1. Ba2FeTaO6 (space group Fm-3m), Ni substitutional on Fe (Ni(Fe)), 1/4 substitution: HSE (remark: not the ground state) theoretical gap between filled and empty levels 0.000 eV, net spin moment of the cell 16 μB, largest spin moment on one atom 4.217 μB
2. FeRhCoGa (space group F-43m), (110) facet, thickness t = 6.2 Å: HSE (remark: doubtful: it includes the strain energy of another functional's geometry) surface energy 2.04 J/m²
3. Zr2Sn2S3Se5 (space group P3m1), Te substitutional on Se (Te(Se)) (site 2 of 5), 1/20 substitution: HSE (remark: doubtful: it includes the strain energy of another functional's geometry) substitution energy 0.80 eV
4. Ba3In2O4S2 (space group I4/mmm), (101) facet, thickness t = 12.7 Å: r²SCAN+D3(BJ)-ATM electron affinity 3.93 eV
5. NbWMo4 (space group Cmm2), (100) surface, 9.5 Å film: PET-OMat-S (machine-learned potential) surface energy 3.18 J/m²
6. L10 MnAl, Zn substitutional on Mn (Zn(Mn)), 1/16 substitution: HSE density of states within about 0.4 eV of the Fermi level 0.366 states/eV per atom, spin polarisation near the Fermi level -35.79 %, net spin moment of the cell 54.38 μB, largest spin moment on one atom 4.021 μB
7. MgY2Cu2 (space group P4/mbm), neutral Y interstitial (Y(i)), calculated in a cell of 30 atoms: MS1 density of states within about 0.4 eV of the Fermi level 0.707 states/eV per atom
8. LaPdGaAl2 (space group Imm2), (100) facet, thickness t = 8.6 Å: r²SCAN+SOC density of states within about 0.2 eV of the Fermi level 0.641 states/eV per atom
9. NaFeP (space group P4/nmm), (101) facet, thickness t = 9.8 Å: r²SCAN (remark: doubtful: the cells may be in different spin or electronic states, so their differences needn't come from the stated change) net moment 0.28 μB per atom
10. LaYP2 (space group P4/mmm), Ba substitutional on Y (Ba(Y)), 1/8 substitution: HSE03 density of states within about 0.4 eV of the Fermi level 0.282 states/eV per atom
11. YbNiAl (space group P-62m), (10-10) facet, thickness t = 17.1 Å: r²SCAN theoretical band gap 0.00 eV
12. Ta2Te3 (space group C2/m), 2D sheet, number of layers: 1: HISS work function 4.97 eV
13. BaRh2Ge2 (space group I4/mmm), (101) facet, thickness t = 7.9 Å: r²SCAN density of states within about 0.2 eV of the Fermi level 0.655 states/eV per atom
14. VW8 (space group I4/mmm), (100) surface, 4.7 Å film: r²SCAN surface energy 4.23 J/m²
15. TaPdZn2 (space group P4/mmm): GGA-PBEsol lowest optical phonon at the zone centre (negative if imaginary) 108.8 cm⁻¹
16. CoS2 (space group Pa-3), neutral Co antisite on the S site (Co(S)), calculated in a cell of 24 atoms: r²SCAN mean outward shift of the defect site's first shell of neighbours 0.060 Å, largest shift of a host atom 0.116 Å
17. MgLaRhSi2 (space group I-4m2), Al substitutional on Si (Al(Si)), 1/10 substitution: optB86b-vdW (remark: doubtful: it includes the strain energy of another functional's geometry) substitution energy 0.84 eV
18. La4AsTe3 (space group R-3m), (10-10) facet, thickness t = 3.8 Å: rev-vdW-DF2 density of states within about 0.2 eV of the Fermi level 1.059 states/eV per atom
19. HoNi4Au (space group F-43m), Fe substituting for Ni, 25% Fe: GGA-PBEsol (remark: doubtful) density of states within about 0.4 eV of the Fermi level 1.302 states/eV per atom, spin polarisation near the Fermi level -71.12 %, net spin moment of the cell 7.559 μB
20. VRhNi2 (space group P4/mmm): PET-OMat-S (machine-learned potential) volume 12.1 Å³ per atom
21. NiAl (space group P3m1), Fe substitutional on Ni (Fe(Ni)) (site 2 of 3), doped with 16.7% iron: r²SCAN density of states within about 0.4 eV of the Fermi level 0.573 states/eV per atom, spin polarisation near the Fermi level -19.20 %, net spin moment of the cell 3.069 μB, largest spin moment on one atom 2.802 μB
22. HfSeTe (space group C2/m), sheet, 1 layer: rVV10 work function 4.92 eV
23. BaGaAlSeS3 (space group Aem2): r²SCAN+D3(BJ) (remark: doubtful: it includes the strain energy of another functional's geometry) energy of formation -1.56 eV per atom
24. Cd2HgSe2Te (space group Imm2), (010) facet, thickness t = 11.1 Å: HSE12+SOC electron affinity 4.19 eV
25. NaRaIrH6 (space group F-43m), neutral Ra vacancy defect (v(Ra)), 36-atom cell, μ_i = μ_i(pure element): HSE (remark: doubtful: it includes the strain energy of another functional's geometry) defect formation energy 8.83 eV
26. Cu2GeTe3 (space group Cmc2_1): MACE-MPA-0 (machine-learned potential) bulk modulus 43 GPa
27. IrNiSi (space group P4/nmm), neutral Ir vacancy defect (v(Ir)), 24-atom cell, μ_i = μ_i(pure element): LAK (remark: doubtful: it includes the strain energy of another functional's geometry) defect formation energy 0.45 eV
28. HgGa4Sb4Te (space group R3m), (11-20) surface, 6.5 Å film: GGA-PBEsol surface energy 0.47 J/m²
29. Heusler TiCo2Ge: LDA theoretical band gap 0.00 eV
30. Co3Al2B2 (space group Cmmm), (100) facet, thickness t = 7.3 Å: GGA-PBEsol (remark: doubtful: the cell's symmetry or starting geometry may have kept it from a lower structure) distance between the film's outermost nuclei 5.928 Å
31. MgCu9In2 (space group C2/m), neutral C interstitial defect (C(i)), calculated in a cell of 36 atoms: r²SCAN-L density of states within about 0.4 eV of the Fermi level 0.338 states/eV per atom
32. LaIrAl3 (space group I4mm), (100) facet, thickness t = 10.7 Å: GGA-PBEsol work function 3.90 eV